amorphous multicomponent oxide with In, Ga and Zn cations in a mole ratio of 3:1:1, O atom (bonded to 1 In, 1 Ga and 1 Zn; 2.79 Å from the defect) at an O vacancy (charge 0; the missing O was bonded to 2 In and 2 Zn; nearest metals In at 1.6 Å, In at 1.8 Å, Zn at 2.3 Å, Zn at 2.5 Å and Zn at 3.2 Å) | r²SCAN (remark: such values missed their lab check; a learned potential made the glass; includes a lasting rearrangement of the glass) | quadrupole coupling C_Q of ¹⁷O 5.45 MHz | field-gradient asymmetry η 0.71
amorphous In-Ga-Zn oxide (In:Ga:Zn = 3:2:1), O atom (bonded to 1 In, 1 Ga and 1 Zn; 2.59 Å from the defect) at interstitial H (charge -1; as a hydroxyl; nearest metals Ga at 2.4 Å, In at 2.8 Å, Zn at 2.9 Å, Zn at 3.0 Å and Ga at 3.6 Å) | r²SCAN (remark: such values missed their lab check; a learned potential made the glass; it may ionize in a larger cell; metals trap two of the electrons, and in HSE06 such forms are almost never as stable as charge +1; includes a lasting rearrangement of the glass) | quadrupole coupling C_Q of ¹⁷O 4.53 MHz | field-gradient asymmetry η 0.33